amorphous InGaZnO4 of low density (5.53 g/cm³), O atom (bonded to 1 In and 2 Ga; 3.00 Å from the defect) at interstitial H (charge -1; as H on metal; nearest metals In at 1.9 Å, In at 2.0 Å, Zn at 2.2 Å, Ga at 3.2 Å and Zn at 3.3 Å) / LAK on r2SCAN geometries (remark: such values missed their lab check; a learned potential made the glass; usually not the lowest form at this charge; the sign means little, as η is near 1) / quadrupole coupling C_Q of ¹⁷O: 4.44 MHz
In-Zn-O in the amorphous phase (In:Zn at. ratio 1:2), O atom (bonded to 4 Zn at 1.91 to 2.20 Å), defect-free, melt-quenched sample 1 / HSE06 on r2SCAN geometries (remark: such values missed their lab check; a learned potential made the glass) / quadrupole coupling C_Q of ¹⁷O: 2.69 MHz
amorphous In-Ga-Zn oxide (In:Ga:Zn = 2:1:2), O atom (bonded to 3 In and 1 Zn; 2.98 Å from the defect) at interstitial H (charge +1; as a hydroxyl; nearest metals Zn at 2.4 Å, Zn at 2.5 Å, In at 2.8 Å, Ga at 3.0 Å and In at 3.1 Å) / r2SCAN meta-GGA (remark: such values missed their lab check; a learned potential made the glass) / quadrupole coupling C_Q of ¹⁷O: -3.31 MHz / field-gradient asymmetry η: 0.78
amorphous In2O3, O atom (bonded to 3 In; 3.08 Å from the defect) (the higher in coupling of 2 such) at an O vacancy holding one H (charge -1; as H on metal; the missing O was bonded to 3 In; nearest metals In at 2.1 Å, In at 2.4 Å, In at 2.5 Å, In at 3.2 Å and In at 3.6 Å) / r2SCAN meta-GGA (remark: such values missed their lab check; a learned potential made the glass; it may ionize in a larger cell; metals trap two of the electrons, and in HSE06 such forms are almost never as stable as charge +1; includes a lasting rearrangement of the glass) / quadrupole coupling C_Q of ¹⁷O: 3.91 MHz / field-gradient asymmetry η: 0.36
In-Zn-O in the amorphous phase (In:Zn at. ratio 1:1), O atom (bonded to 4 In; 3.77 Å from the defect) at an O vacancy (charge +2; the missing O was bonded to 3 In and 1 Zn; nearest metals Zn at 2.1 Å, In at 2.4 Å, In at 2.6 Å, In at 2.7 Å and Zn at 2.8 Å) / LAK on r2SCAN geometries (remark: such values missed their lab check; a learned potential made the glass) / quadrupole coupling C_Q of ¹⁷O: 1.84 MHz
In-Ga-O in the amorphous phase (In:Ga at. ratio 2:1), O atom (bonded to 1 In and 2 Ga at 1.90 to 2.06 Å), defect-free, melt-quenched sample 2 / HSE06 on r2SCAN geometries (remark: such values missed their lab check; a learned potential made the glass) / quadrupole coupling C_Q of ¹⁷O: 4.88 MHz
amorphous In-Ga oxide (In:Ga = 1:5), O atom (bonded to 1 In and 2 Ga; 3.10 Å from the defect) at an O vacancy holding one H (charge +1; as H on metal; the missing O was bonded to 3 Ga; nearest metals Ga at 1.8 Å, Ga at 2.2 Å, Ga at 2.3 Å, Ga at 2.8 Å and Ga at 3.4 Å) / HSE06 on r2SCAN geometries (remark: such values missed their lab check; a learned potential made the glass) / quadrupole coupling C_Q of ¹⁷O: 5.61 MHz
In-Ga-O in the amorphous phase (In:Ga at. ratio 1:2), O atom (bonded to 2 In and 1 Ga; 3.15 Å from the defect) at an O vacancy (charge 0; the missing O was bonded to 2 In and 2 Ga; nearest metals Ga at 1.5 Å, In at 1.9 Å, In at 2.3 Å, Ga at 2.5 Å and Ga at 3.4 Å) / HSE06 on r2SCAN geometries (remark: such values missed their lab check; a learned potential made the glass) / quadrupole coupling C_Q of ¹⁷O: 4.39 MHz
amorphous In-Ga-Zn oxide (In:Ga:Zn = 1:3:2), O atom (bonded to 3 Ga; 2.78 Å from the defect) at an O vacancy holding one H (charge +1; as H on metal; the missing O was bonded to 2 Ga and 1 Zn; nearest metals Ga at 2.0 Å, Ga at 2.0 Å, Zn at 2.9 Å, Ga at 3.2 Å and Ga at 3.3 Å) / r2SCAN meta-GGA (remark: such values missed their lab check; a learned potential made the glass) / quadrupole coupling C_Q of ¹⁷O: 6.03 MHz / field-gradient asymmetry η: 0.07
amorphous In-Ga-Zn oxide (In:Ga:Zn = 4:1:1), O atom (bonded to 2 In and 1 Ga; 2.82 Å from the defect) at an O vacancy holding one H (charge +1; as H on metal; the missing O was bonded to 4 In; nearest metals In at 2.0 Å, In at 2.3 Å, In at 2.6 Å, In at 2.6 Å and In at 3.5 Å) / LAK on r2SCAN geometries (remark: such values missed their lab check; a learned potential made the glass) / quadrupole coupling C_Q of ¹⁷O: 4.24 MHz
amorphous In-Ga-Zn oxide (In:Ga:Zn = 3:1:2), O atom (bonded to 2 In and 1 Zn; 2.92 Å from the defect) at an O vacancy (charge +2; the missing O was bonded to 1 In, 1 Ga and 2 Zn; nearest metals Zn at 2.6 Å, Zn at 2.9 Å, Ga at 3.1 Å, In at 3.1 Å and In at 3.4 Å) / HSE06 on r2SCAN geometries (remark: such values missed their lab check; a learned potential made the glass; includes a lasting rearrangement of the glass) / quadrupole coupling C_Q of ¹⁷O: 6.62 MHz
amorphous oxide with a metal composition of In:Ga:Zn = 2:2:1, O atom (bonded to 2 In, 1 Ga and 1 Zn; 3.40 Å from the defect) at interstitial H (charge -1; as a hydroxyl; nearest metals In at 2.5 Å, Zn at 2.5 Å, In at 2.9 Å, Zn at 3.0 Å and In at 3.2 Å) / HSE06 on r2SCAN geometries (remark: such values missed their lab check; a learned potential made the glass; metals trap two of the electrons, and in HSE06 such forms are almost never as stable as charge +1; includes a lasting rearrangement of the glass; the sign means little, as η is near 1) / quadrupole coupling C_Q of ¹⁷O: 3.28 MHz
Ga-Zn-O in the amorphous phase (Ga:Zn at. ratio 2:1), O atom (bonded to 3 Ga; 3.50 Å from the defect) at interstitial H (charge +1; as a hydroxyl; nearest metals Ga at 2.4 Å, Zn at 2.5 Å, Ga at 2.7 Å, Ga at 2.8 Å and Zn at 2.8 Å) / r2SCAN meta-GGA (remark: such values missed their lab check; a learned potential made the glass) / quadrupole coupling C_Q of ¹⁷O: 5.44 MHz / field-gradient asymmetry η: 0.60
amorphous oxide with a metal composition of In:Ga:Zn = 5:1:3, O atom (bonded to 3 In; 2.97 Å from the defect) at an O vacancy holding two H (charge 0; as two H on metals; the missing O was bonded to 3 In and 1 Zn; nearest metals In at 2.0 Å, In at 2.5 Å, Zn at 2.5 Å, In at 2.7 Å and In at 2.8 Å) / HSE06 on r2SCAN geometries (remark: such values missed their lab check; a learned potential made the glass; includes a lasting rearrangement of the glass) / quadrupole coupling C_Q of ¹⁷O: 4.86 MHz
amorphous In-Ga-Zn oxide (In:Ga:Zn = 1:1:2), O atom (bonded to 2 Ga and 1 Zn; 3.41 Å from the defect) at an O vacancy (charge +2; the missing O was bonded to 2 Ga and 1 Zn; nearest metals Ga at 2.1 Å, Zn at 2.4 Å, Zn at 3.1 Å, Ga at 3.2 Å and Zn at 3.5 Å) / r2SCAN meta-GGA (remark: such values missed their lab check; a learned potential made the glass) / quadrupole coupling C_Q of ¹⁷O: 5.60 MHz / field-gradient asymmetry η: 0.31
amorphous oxide with a metal composition of In:Ga:Zn = 1:3:6, O atom (bonded to 2 Ga and 1 Zn at 1.82 to 2.00 Å), defect-free, melt-quenched sample 1 / r2SCAN with semicore states (remark: such values missed their lab check; a learned potential made the glass) / quadrupole coupling C_Q of ¹⁷O: 5.15 MHz